| Formula | Symmetry | System | Functional | Valence band maximum below the vacuum level [eV] |
|---|---|---|---|---|
| Rb5InPb8(10-11) surface | R-3m, no. 166 | terminated by half a layer of Rb over Rb and Pb, from the bulk band edges | HSE06 | 2.5 |
| fergusonite YTaO4(11-1) surface | C2/c, no. 15 | terminated by O over Y, from the bulk band edges | HSE06 | 6.5 |